| formula | functional | remark | transition-state energy relative to the separately adsorbed reactants [eV] |
|---|---|---|---|
| elementary step CH₃NCCH* + O* → CH₂NCCH* + OH* on Ru(101̄1) | rev-vdW-DF2 | this method missed its lab check | 1.63 |